{"compound": "the reaction SiH2I* → SiHI* + H* on Ni/Si-terminated NiSi(111)", "method": "rev-vdW-DF2", "transition-state Si–H bond length for the bond being broken [angstrom]": 2.11, "imaginary frequency of the transition state (magnitude, rigid slab) [cm-1]": 620, "Bader charge on the adsorbate in the transition state (net) [e]": -0.14, "zero-point energy correction to the forward activation energy [eV]": -0.08}
{"compound": "the reaction SiH* → H* + Si* on Mo(111)", "method": "rev-vdW-DF2", "transition-state Si–H bond length for the bond being broken [angstrom]": 1.81, "imaginary frequency of the transition state (magnitude, rigid slab) [cm-1]": 462, "Bader charge on the adsorbate in the transition state (net) [e]": -0.62, "zero-point energy correction to the forward activation energy [eV]": -0.05}
{"compound": "loss of one H atom from adsorbed SiHCl2 to the Ru(0001) surface, leaving SiCl2* and H*", "method": "rev-vdW-DF2", "transition-state Si–H bond length for the bond being broken [angstrom]": 2.09, "imaginary frequency of the transition state (magnitude, rigid slab) [cm-1]": 245, "Bader charge on the adsorbate in the transition state (net) [e]": 0.04, "zero-point energy correction to the forward activation energy [eV]": -0.03}